commensurately grown Si0.5Ge0.5 on the (001) surface of silicon, Ge vacancy (charge 0; 0.7 Å into the Si0.5Ge0.5 from the interface; nearest its centre are Si at 2.0 Å, Ge at 2.0 Å and Si at 2.1 Å) in a stack by PBEsol on HSE06 geometries (remark: atoms' shifts narrowly missed their lab check; one small model of the interface; includes a wider rearrangement of the stack; atoms move off their sites) => defect-induced Ge 2p XPS binding energy shift in the initial-state approximation, averaged over 2 atoms located 3.6 Å from the center of the defect 0.10 eV, defect-induced Si 2p XPS binding energy shift in the initial-state approximation, averaged over 2 atoms located 3.8 Å from the center of the defect -0.06 eV, defect-induced Si 2p XPS binding energy shift in the initial-state approximation, averaged over 6 atoms located 3.9 Å from the center of the defect -0.06 eV, defect-induced Si 2p BE shift in the initial-state approximation (one atom, 4.4 Å from the defect center) 0.03 eV
SiO2 on fully relaxed (001) Si0.25Ge0.75, Ge dangling bond (backed by two Si and one Ge) (charge 0; spin moment 1 μB; 1.4 Å into the Si0.25Ge0.75 from the interface; nearest its centre are Ge at 0.0 Å, Si at 2.4 Å and Si at 2.4 Å) in a stack by PBEsol on HSE06 geometries (remark: atoms' shifts narrowly missed their lab check; one small model of the interface; the alloy is an ordered stand-in) => defect-induced Ge 2p XPS binding energy shift in the initial-state approximation, averaged over 2 atoms located 4.1 Å from the center of the defect 0.01 eV